r2SCAN+rVV10 predicts that the reaction Si-H* + Hf(NEtMe)4 → Si-Hf(NEtMe)3* + HNEtMe (Hf(NEtMe)4 = tetrakis(ethylmethylamido)hafnium) on 2×1 reconstruction of Si(100) with one NH2 and one H coadsorbed on each dimer and NH2 at the same end of every dimer in a row (1.18 nm² supercell) has a length of the new Hf-Si bond in the product of 2.80 Å.